{"compound": "tetragonal InGa2AlP4", "space_group": "P-42m, #111", "system": "-0.5% biaxial strain in the (001) plane", "method": "DFT (PBEsol)", "static dielectric constant ε_0": 12.5}
{"compound": "monoclinic K2NaRbAg2Bi2", "space_group": "Pm, #6", "method": "r2SCAN meta-GGA", "remark": "doubtful", "static dielectric constant ε_0": 13.9}